With HSE06 on r2SCAN+rVV10 geometries, we obtain for an isolated slab with 8 metal-atom layers built from bulk ferroelectric Pca21 Hf<sub>0.5</sub>Zr<sub>0.5</sub>O<sub>2</sub> in the (101) orientation (+1.5% in-plane biaxial strain, no adsorbates, polar axis along [001], Hf and Zr on alternating planes) (remark: not checked against measurements; it may have no barrier to the lower form; only metastable; the k-mesh can miss a band edge) a bulk-referenced electron affinity (positive polarization face) of 0.76 eV and an electron affinity from the bulk CBM at the negative polar surface of 2.50 eV.
With r2SCAN+rVV10, we obtain for an m-ZrO<sub>2</sub> (-111) slab in vacuum (P21/c, 5 cation layers) (ε<sub>∥</sub> = +3% (biaxial), no surface passivation) (remark: not checked against measurements; the k-mesh can miss a band edge) a mean electron affinity χ of the two faces, referenced to the bulk conduction band minimum of 2.74 eV.
Calculations on an isolated slab with 6 metal-atom layers built from bulk ferroelectric Pca21 HfO<sub>2</sub> in the (100) orientation (polar axis [001], H<sub>2</sub>O-covered surfaces (4 H<sub>2</sub>O/25 Å² each)) with one-shot HSE06 on r2SCAN+rVV10 orbitals and geometries (remark: not checked against measurements; some molecules are loosely bound and turn easily; sensitive to the arrangement of H; the k-mesh can miss a band edge) yield a mean electron affinity χ of the two faces, referenced to the bulk conduction band minimum of 0.15 eV.